Calculated properties

We ran DD-RSH-CAM on Te incorporated on the Sb sublattice in K2AgSb in Cmcm, orthorhombic and found that its (+/0) level relative to the valence band maximum is 2.04 eV and its donor ionization energy (+/0) is 0.05 eV. When the (001) surface plane of NaCrF6 in Pnma, orthorhombic (F termination above 2 F and Cr, from the bulk band edges) is calculated with r2SCAN+U, the E_vac − E_CBM is 8.34 eV. We ran r2SCAN+rVV10 with HSE06 band edges on a H vacancy in P2N6H10S in P2_1/c, monoclinic (site 4e at 0.47 0.23 0.7) (remark: further charges may be stable) and found that its free-to-bound emission linewidth at 300 K (electron capture in charge state 0) is 0.87 eV. When a Se antisite on the B site in Cs3B6H12Se4Br in P6_3mc, hexagonal (site 6c at 0.23 0.77 0.37) is calculated with r2SCAN with HSE06 band edges, the number of unpaired electrons per defect of charge +1 is 0.00, the number of unpaired electrons per defect of charge 0 is 1 and the number of unpaired electrons per defect of charge -1 is 0.00. When the (110) surface of defect chalcopyrite CdGa2Te4 in I-4 (ending in half a plane of CdGa over Te, from the bulk band edges) is calculated with HSE06, the VBM depth below vacuum is 5.64 eV. We ran r2SCAN with HSE06 band edges on Co on Zn's site in Li3Zn2SbO6 in C2/m (in the growth that favours it most) and found that its formation energy in the +2 charge state with the Fermi level at the valence band maximum is -3.18 eV, its formation energy in the +1 charge state with the Fermi level at the valence band maximum is -2.34 eV, its formation energy in the 0 charge state with the Fermi level at the valence band maximum is 0.10 eV and its formation energy in the -1 charge state with the Fermi level at the valence band maximum is 4.57 eV. We ran r2SCAN on the (103) surface plane of SrPd2Ge2 in I4/mmm, tetragonal (Pd termination above Ge) and found that its average surface stress (fxx + fyy)/2 (positive in tension) is 0.3 N/m. We ran r2SCAN+rVV10 with HSE06 band edges on a Zn vacancy in ordered Mg0.5Zn0.5SnAs2 in I-4, tetragonal (in the growth that favours it most) (remark: further charges may be stable) and found that its formation energy in the 0 charge state with the Fermi level at the valence band maximum is 1.94 eV and its formation energy in the -2 charge state with the Fermi level at the valence band maximum is 2.59 eV. When a Te vacancy in ordered Hg0.5Cd0.5Te in Cm, monoclinic (site 2a at 0.44 0 0.81, in the growth that favours it most) is calculated with r2SCAN+rVV10 with HSE06 band edges (remark: further charges may be stable), the formation energy in the +2 charge state with the Fermi level at the valence band maximum is 0.64 eV and the formation energy in the 0 charge state with the Fermi level at the valence band maximum is 1.41 eV. We ran r2SCAN on the (111) surface of HfRuIrGa in F-43m (ending in half a plane of Ru over Ga) and found that its workfunction is 4.68 eV. When Si on N's site in Ca4SiN4 in P21/c (site 4e at 0.4 0.53 0.6, in the growth that favours it most) is calculated with r2SCAN with HSE06 band edges (remark: further charges may be stable), the formation energy with the Fermi level at midgap is 3.09 eV. When Ge incorporated on the Y sublattice neighboring an Y vacancy in cubic Y2O3 in Ia-3, cubic is calculated with r2SCAN (remark: Ge_Y–v_Y(+2) can rearrange into a lower defect; the host may rearrange around Ge_Y–v_Y(+2); a lower state of Ge_Y–v_Y(+2) may be missing; the host may rearrange around v_Y(+1)), the complex binding energy (Ge_Y^+ + V_Y^+ ⇌ (Ge_Y–V_Y)^2+, positive if bound) is 0.48 eV. When the (110) surface of HoCu4In in F-43m (ending in half a plane of Cu over HoCu2In) is calculated with r2SCAN, the specific surface energy is 1.59 J m-2. We ran r2SCAN on the (103) surface plane of Ruddlesden-Popper Sr3Fe2O7 (half a layer of FeO termination above half a layer of Sr, O, half a layer of FeO and O) and found that its average surface stress (fxx + fyy)/2 (positive in tension) is 0.4 N/m. When Sn on In's site in CuMg2InS4 in I-42m is calculated with r2SCAN with HSE06 band edges, the zero-phonon line (ZPL) for hole capture at q = 0 is 1.65 eV, the relaxation energy for hole capture in charge state 0 is 0.54 eV, the average phonon energy for hole capture in charge state 0 is 29 meV, the lower bound on the Huang–Rhys factor S for hole capture in charge state 0 is 18.4, the classical activation barrier to radiationless hole capture at a centre of charge 0 is 0.58 eV and the luminescence peak if a centre of charge 0 captures a hole radiatively is 1.12 eV. We ran r2SCAN with HSE06 band edges on Ti incorporated on the Ta sublattice in Sr2TaN3 in C2/c, monoclinic and found that its number of unpaired electrons per defect of charge +3 is 0.00, its number of unpaired electrons per defect of charge +2 is 1, its number of unpaired electrons per defect of charge +1 is 0.00, its number of unpaired electrons per defect of charge 0 is 1 and its number of unpaired electrons per defect of charge -1 is 0.00. We ran HSE06 on a substitutionally disordered alloy of Sr4Hf1.143Ti1.857O10 in I4/mmm, tetragonal and found that its calculated band gap in the presence of spin-orbit coupling is 3.77 eV, its calculated smallest valence-to-conduction band separation at the same k-point is 4.06 eV and its calculated bowing constant of the band gap is 1.33 eV. We ran r2SCAN+rVV10 on Rb2N3 in Fdd2, orthorhombic and found that its exfoliation energy normalised by in-plane area is 18.8 meV Å⁻², its per-atom exfoliation energy is 89 meV/atom, its monolayer DOS at EF is 0.35 per eV per atom, its monolayer work function is 2.57 eV and its monolayer thickness excluding van der Waals radii is 3.90 Å. When the (001) surface of LuNbO4 in P2/c (ending in O over O and LuNb, from the bulk band edges) is calculated with HSE06, the VBM depth below vacuum is 8.58 eV. When an interstitial H atom in chekhovichite (Bi2Te2O5(TeO3)2) is calculated with r2SCAN with HSE06 band edges (remark: further charges may be stable), the (+/−) level relative to the valence band maximum is 2.98 eV and the (+/−) level's depth below the conduction band minimum is 1.09 eV. When Pr incorporated on the Zr sublattice in o-Zr3N4 (site 4c at 0.23 0.25 0.85, in equilibrium with the phases into which the crystal would decompose) is calculated with r2SCAN with HSE06 band edges, the formation energy in the 0 charge state with the Fermi level at the valence band maximum is 2.99 eV and the formation energy in the -1 charge state with the Fermi level at the valence band maximum is 2.99 eV. When O incorporated on the As sublattice in BeZnSi2As4 in I-4, tetragonal (in the growth that favours it most) is calculated with r2SCAN with HSE06 band edges, the formation energy in the +1 charge state with the Fermi level at the valence band maximum is 2.66 eV and the formation energy in the -1 charge state with the Fermi level at the valence band maximum is 4.28 eV. When the (001) surface plane of Li4NbO4 in I4/m, tetragonal (Li4NbO4 termination above Li4NbO4) is calculated with r2SCAN, the specific surface energy is 0.60 J m-2. We ran r2SCAN+U+rVV10 on the (001) surface of Co(OH)2 in C2/m (ending in H over O) and found that its cleavage energy Ecl is 43.2 meV Å⁻², its energy of the lowest unoccupied surface state below the CBM is 0.74 eV and its average surface stress (fxx + fyy)/2 (positive in tension) is 0.2 N/m.